Calculated properties

## NbPtSi (Pnma), (001) surface, 3.7 Å film
HSE06 results
density of states within about 0.2 eV of the Fermi level: 0.465 states/eV per atom

## RuFeIr$_{3}$, thin (001)-oriented layer, slab thickness of about 10 Å, indexed in the ordered cell, Ir atoms nearest the surface replaced with Pt
vdW-DF-C09 results
density of states within about 0.2 eV of the Fermi level: 1.207 states/eV per atom
spin polarisation near the Fermi level: 9.74 %
largest spin moment on one atom: 1.960 μB

## FeCr$_{2}$Se$_{4}$ (#12), (110) surface, thickness t = 10.2 Å
PBEsol results
density of states within about 0.2 eV of the Fermi level: 0.733 states/eV per atom
spin polarisation near the Fermi level: 1.12 %
largest spin moment on one atom: 2.774 μB

## Ba$_{2}$SrCa (#160), (11-20) surface, thickness t = 4.2 Å
r2SCAN+SOC results
remark: doubtful: the cells may differ in a second way, such as a distortion that only some of them made, so their differences needn't come from the stated change
density of states within about 0.2 eV of the Fermi level: 2.054 states/eV per atom

## CoPt$_{2}$Ni (#139), (100) surface, thickness t = 9.4 Å
HSE06 results
remark: doubtful: the cells may be in different spin or electronic states, so their differences needn't come from the stated change
density of states within about 0.2 eV of the Fermi level: 0.266 states/eV per atom
spin polarisation near the Fermi level: -12.70 %
largest spin moment on one atom: 2.539 μB

## ThOsSi3 (I4mm), (100) surface, 6.3 Å film
MS-PBEl results
density of states within about 0.2 eV of the Fermi level: 0.342 states/eV per atom

## TaRu$_{5}$Si$_{4}$ (#123), (110) surface, thickness t = 6.2 Å
SOGGA results
density of states within about 0.2 eV of the Fermi level: 0.485 states/eV per atom

## CaZnSn (#186), (10-10) surface, thickness t = 8.0 Å
PBEsol results
density of states within about 0.2 eV of the Fermi level: 0.642 states/eV per atom

## Au$_{2}$Ag$_{2}$SnBi (#107), (100) surface, thickness t = 6.2 Å
LDA results
remark: doubtful
density of states within about 0.2 eV of the Fermi level: 0.250 states/eV per atom

## YbRu2Si2 (I4/mmm)
BEEF-vdW results
density of states within about 0.2 eV of the Fermi level: 0.348 states/eV per atom

## Fe$_{2}$Co$_{3}$, thin (0001)-oriented layer, ~8 Å slab cut parallel to {111} of the cubic parent structure, with Mn occupying the outermost Co sites
WC results
density of states within about 0.2 eV of the Fermi level: 1.115 states/eV per atom
spin polarisation near the Fermi level: -42.11 %
largest spin moment on one atom: 3.804 μB

## TiVCrMn (F-43m)
r2SCAN+rVV10 results
density of states within about 0.2 eV of the Fermi level: 1.097 states/eV per atom
mean Fermi velocity: 3.809 10⁵ m/s

## WPt$_{4}$ (#87)
r2SCAN+D3(BJ)-ATM+SOC results
density of states within about 0.2 eV of the Fermi level: 0.753 states/eV per atom

## BaRhCu2 (R3m), (11-20) surface, 4.3 Å film
PBEsol results
density of states within about 0.2 eV of the Fermi level: 0.606 states/eV per atom

## NiAu$_{2}$Zn (#99), (110) surface, thickness t = 6.0 Å
HSE06 results
density of states within about 0.2 eV of the Fermi level: 0.320 states/eV per atom

## HfTiAuN (#63)
TM results
density of states within about 0.2 eV of the Fermi level: 0.318 states/eV per atom

## Mg$_{8}$Bi (#139), (110) surface, thickness t = 13.7 Å
r²SCAN results
density of states within about 0.2 eV of the Fermi level: 0.465 states/eV per atom

## Ti$_{5}$IrGa$_{2}$ (#139), (100) surface, thickness t = 9.0 Å
PBEsol results
density of states within about 0.2 eV of the Fermi level: 1.159 states/eV per atom

## Y$_{5}$SnSe$_{4}$ (#87), (100) surface, thickness t = 13.7 Å
r²SCAN results
remark: doubtful
density of states within about 0.2 eV of the Fermi level: 0.437 states/eV per atom

## Co$_{2}$Pt$_{7}$ (#69)
HSE06 results
density of states within about 0.2 eV of the Fermi level: 0.462 states/eV per atom
spin polarisation near the Fermi level: 2.70 %
largest spin moment on one atom: 2.489 μB

## YFeAl$_{4}$ (#51), (001) surface, thickness t = 20.0 Å
PBEsol results
density of states within about 0.2 eV of the Fermi level: 0.541 states/eV per atom

## Ti$_{3}$InN (#12), (010) surface, thickness t = 8.3 Å
HSE06 results
density of states within about 0.2 eV of the Fermi level: 0.572 states/eV per atom

## Ag$_{8}$In (#139), (100) surface, thickness t = 8.7 Å
HSEsol results
density of states within about 0.2 eV of the Fermi level: 0.272 states/eV per atom

## AgCu (R-3m)
WC results
density of states within about 0.2 eV of the Fermi level: 0.289 states/eV per atom
mean Fermi velocity: 12.12 10⁵ m/s

## Ca2Ni2Zn (Immm), (100) surface, 6.1 Å film
LDA results
remark: doubtful
density of states within about 0.2 eV of the Fermi level: 0.578 states/eV per atom

## WMoPt4 (P4/mmm), (110) surface, 5.8 Å film
r²SCAN results
density of states within about 0.2 eV of the Fermi level: 0.893 states/eV per atom

## Sc5Pd4Al, (101) film, about 10 Å thick ({510} on the underlying cubic axes), with Au for the outermost Pd
r²SCAN results
density of states within about 0.2 eV of the Fermi level: 0.685 states/eV per atom

## V$_{3}$Rh$_{7}$ (#12), (110) surface, thickness t = 14.5 Å
PBEsol results
density of states within about 0.2 eV of the Fermi level: 0.977 states/eV per atom

## BaMg$_{5}$Pt$_{2}$ (#71), (010) surface, thickness t = 8.2 Å
HSE06 results
remark: doubtful
density of states within about 0.2 eV of the Fermi level: 0.417 states/eV per atom

## Mg$_{3}$Pd, thin (11-20)-oriented layer, thickness ≈ 12 Å, Cd substituted for the outermost Mg
rev-vdW-DF2 results
density of states within about 0.2 eV of the Fermi level: 0.482 states/eV per atom

## MgAg$_{2}$Zn (#225), (110) surface, thickness t = 6.8 Å
vdW-DF3-opt2 results
density of states within about 0.2 eV of the Fermi level: 0.408 states/eV per atom

## Cr$_{2}$Pt$_{6}$B (#225), (111) surface, thickness t = 18.4 Å
MS-PBEl results
density of states within about 0.2 eV of the Fermi level: 0.776 states/eV per atom
spin polarisation near the Fermi level: 56.54 %
largest spin moment on one atom: 3.541 μB